Computed values

With PBEsol, we obtain for ordered Mg0.25Hg0.75S0.25Se0.5Te0.25 (Cm) (-1.2% (100) biaxial strain) (remark: doubtful: the gap is so narrow that the bands may be crossed or inverted) a calculated VBM–CBM gap of 0.02 eV.
With HSEsol, we obtain for ordered Y2Hf0.5Zr0.5N3 (C2/m) a calculated VBM–CBM gap of 0.00 eV.